Computed values

| Compound | Symmetry | Case | Method | Remark | Result |
|---|---|---|---|---|---|
| H/Si(100)-(2×1) at 1 ML coverage (one H on each dimerized Si) | - | band of the symmetric Ir-O stretch of O bonded to C and Ir (mixed with the C-C stretch of CH3 bonded to C; one mode per cell) at the reacting site after the step Si-H* + Ir(acac)3 → Si-Ir(acac)2* + Hacac, 1.2 nm² per periodic cell | PBEsol | the product may have lower forms | wave number (harmonic) 479 cm^-1 |
| HfO2 with the monoclinic P21/c structure and dual cation substitution by Y (6.25%) and V (6.25%) | - | fully relaxed, single Hf28Y2V2O64 SQS | r2SCAN+rVV10 | - | β 98.7 °; unit-cell volume per cation site 34.46 Å^3 |
| shorted thin-film capacitor of wurtzite-structured Zn0.67Mg0.33O(0001) with Ni-terminated NiAl(001) as top and bottom electrodes | - | thickness 8 cation layers, zigzag-chain ordering of the minority cation, NiAl in the CsCl structure strained to the film's in-plane lattice, single domain, abrupt interfaces | PBEsol on r2SCAN+rVV10 geometries | the same calculation in HSE06 missed its lab check; a band edge is near the Fermi level in r2SCAN+rVV10, so carriers may spill into the film | EC − EF at the interface that the polarisation points away from -0.22 eV; electron Schottky barrier height with polarization pointing toward the interface 0.18 eV; Φp (P pointing away from the interface) 1.84 eV; hole Schottky barrier height with polarization pointing toward the interface 1.44 eV |
| W substituting for Cu at the coincidence interface of Al-terminated θ-CuAl2(001) with TiN(001) | - | areal solute density 1/0.72 nm⁻², commensurate 1:4 surface cells, θ = 0°, ε(TiN) = 0.3%, 0.3% | r2SCAN | not checked against measurements; an idealized interface, with no sites tried inside the TiN; may depend strongly on the coverage | surface segregation energy of a substitutional solute from bulk CuAl2 onto the CuAl2 fracture surface (< 0 when bound) -0.35 eV |
| BaTiO3–CaTiO3 perovskite superlattice with (111) orientation | - | 1 and 1 cation planes in turn, stress-free, space group R3, pseudocubic axes a ≤ b ≤ c, single domain at 0 K and fixed strain | r2SCAN+rVV10 with PBEsol's Born charges and ε∞ | this method missed its lab check; the cell is polar, so this may be a frozen ferroelectric's response | mean static relative permittivity 57.0; static permittivity ε⊥ perpendicular to the layers 63.6; static κ along the a axis 57.0; static dielectric constant along b 57.0; static dielectric tensor component εcc 57.0 |
| monoclinic ZrO2 | P21/c | Mg on Zr's site next to N on O's site, charge +2, spin 1/2, on the O site with 3 Zr at a mean 2.09 Å, about C1 symmetry, nucleus: Zr with 7 O at 2.05 to 2.29 Å, 3.09 Å from the atom with the most spin | HSE06 | the isotropic part is numerically unsure by about 3 MHz; the isotropic part lacks core polarization | ⁹¹Zr hyperfine interaction tensor eigenvalue closest to zero -12.1 MHz; zirconium-91 principal hyperfine coupling (intermediate in magnitude) -12.3 MHz; largest-magnitude principal value of the ⁹¹Zr hyperfine tensor -21.3 MHz |
| low-density amorphous structure of InGaZnO4 at 4.75 grams per cubic centimetre | - | O atom (neighbours Zn at 2.03 Å (which has 4 O), In at 2.06 Å (3 O), In at 2.08 Å (5 O); 5.52 Å from the defect) at an O vacancy holding one H (charge 0; as H on metal; the missing O was bonded to 1 In, 1 Ga and 1 Zn; nearest metals In at 2.1 Å, Zn at 2.1 Å, Ga at 3.0 Å, Ga at 3.5 Å and Zn at 3.7 Å) | LAK on r2SCAN geometries | not checked against measurements; a learned potential made the glass; this form is never the stable one in HSE06 | one-third of the trace of the ¹⁷O hyperfine tensor -69.0 MHz; smallest-magnitude principal component of the oxygen-17 hyperfine interaction -49.0 MHz; oxygen-17 principal hyperfine parameter A of intermediate magnitude -49.0 MHz; ¹⁷O hyperfine tensor eigenvalue of greatest magnitude -109 MHz |
| hydroxylated m-HfO2(001) with 7.6 bridging OH/nm² | - | band of the antisymmetric Hf-O stretch of O bonded to three Hf (the 3rd highest in wavenumber of 3 such; one mode per cell) at the reacting site after the step O-H* + O-HfCl3* → (O)2HfCl2* + HCl (earlier: HfCl4 binds at O-H and loses Cl as HCl; one surface proton had also moved), 1.1 nm² per periodic cell | r2SCAN+rVV10 | the product may have lower forms; less sure, as it couples to atoms that were held | participation of the named motion in the band 76 % |
| the reaction MoCl5* → MoCl4* + Cl* on Mo(110) precovered with 5.3 CO per nm² | - | 1.12 nm² cell | harmonic transition-state theory on rev-vdW-DF2 | this method missed its lab check on clean surfaces' barriers; an adsorbed state may be short-lived; it may split as it lands; may be too fast, as any rise to the separated fragments isn't counted | log₁₀ of the forward rate constant kf (s⁻¹) at 200 °C 10.7; log₁₀ of the forward rate constant kf (s⁻¹) at 300 °C 11.0; log₁₀ of the forward rate constant kf (s⁻¹) at 400 °C 11.2 |
| hydroxylated α-Al2O3(1-102) with 4.1 terminal and 4.1 bridging OH per nm² | - | ordered monolayer of the aminosilane C10H17NSi (O-H* + R-SiMe2(NMe2) → O-SiMe2R* + HNMe2, R = phenyl), 2.74 × 10¹⁴ molecules/cm², 2 per cell | r2SCAN+rVV10 on rev-vdW-DF2 geometries | this kind of calculation missed its lab check; such changes were mostly too negative | coating-induced vacuum level shift without band bending 0.12 eV |
| zinc-blende SiGe | F-43m | Ga on Si's site next to Ga on Si's site, an ordered alloy, charge -1, spin 1/2, about C2v symmetry, nucleus: Ge with 3 Si at 2.39 to 2.40 Å and 1 Ga at 2.45 Å, 3.92 Å from the atom with the most spin, mean of 2 alike | DD-PBE0 on HSE06 geometries | the cell is far too small for this state | spin density integrated over the atom's Voronoi cell 0.046 electrons |
| amorphous-phase La2Si2O7 | - | one Kr atom, bottleneck of one cell, d(center–nearest atom) = 1.98 Å in the unperturbed host, guest–host d_min = 2.78 Å for Kr···O | r2SCAN+rVV10 | not checked against measurements; a learned potential made the glass; bonds of the glass change; the gas only turns or shifts at the saddle; a lower path may be missing; counted from a lower form of the glass | activation energy for diffusion, from the most stable site to the top of the easiest path through the glass 3.03 eV |